First-principles data

Tl2BiSbTe4 (P2/m) was studied in r2SCAN+rVV10, where its enthalpy of formation equals -0.29 eV/atom.